Simulation summary

When SnCdBr6 (R-3) is calculated with r2SCAN+rVV10, the calculated band gap is 1.40 eV.
We ran HSEsol+SOC on NbZrSiC (P6_3mc) and found that its calculated band gap is 0.00 eV.
We ran M05-2X on SnGeSi4 (Imm2) (at 1 GPa) and found that its calculated band gap is 2.63 eV.
We ran HISS on Pt5Mn (Cmmm) (+2% biaxial strain in the (010) plane, other dimensions held) and found that its calculated band gap is 0.00 eV.
When Ag2Te2Se (C2/m) is calculated with HISS, the calculated band gap is 0.00 eV.
We ran DFT (PBEsol) on Cd2GeSiAs2P2 (C2) and found that its calculated band gap is 0.75 eV.
We ran HSE03+SOC on Al4Ni2TaTi (Pmm2) (-2% uniaxial strain along [001]) and found that its calculated band gap is 0.00 eV.
We ran CAM-B3LYP on Zn2MgTe3 (Cmc2_1) and found that its calculated band gap is 5.06 eV.
We ran hybrid DFT (HSE06) on Zn2CdBe3Se6 (P3m1) and found that its calculated band gap is 2.35 eV.
We ran B3LYP+SOC on Mg3HgSe3Te (P3m1) (-2.4% biaxial strain in the (11-20) plane) and found that its calculated band gap is 1.30 eV.
We ran WC on Pt3V (Pm-3m) (+3% uniaxial strain along [001]) and found that its calculated band gap is 0.00 eV.
We ran DFT (PBEsol) on Ti3NbC4 (Pmmm) and found that its calculated band gap is 0.00 eV.
When ZnCuAg4 (C2/m) is calculated with HISS, the calculated band gap is 0.00 eV.
We ran hybrid DFT (HSE06) on ZnBeS2 (Pmn2_1) and found that its calculated band gap is 3.91 eV.
We ran AK13 on GaKGeS4 (I-4) and found that its calculated band gap is 3.83 eV.
When InGaTe3 (Cmc21) is calculated with Hartree-Fock, the calculated band gap is 5.99 eV.